formula & space group & functional & reflectance (λ = 450 nm) [%] & reflectance (λ = 550 nm) [%] & reflectance (λ = 633 nm) [%] & reflectance (λ = 650 nm) [%] \\
\hline
MgPtCuZn & I-4m2 & DFT (r2SCAN) & 42 & 69 & 76 & 77 \\
Y$_4$GaAl$_{12}$ & Im-3m & DFT (r2SCAN) & 64 & 71 & 71 & 70 \\
Zn$_8$Ga & I4/mmm & DFT (r2SCAN) & 75 & 90 & 95 & 95 \\
NiPdCuGa & F-43m & DFT (r2SCAN) & 51 & 57 & 55 & 55 \\